At the DFT (r2SCAN) level, CdSbO2F (Pnma, no. 62) shows a V/N of 15 Å3/atom. At the DFT (r2SCAN) level, NaRh2Sb2 (I4/mmm) shows a V/N of 22 Å3/atom.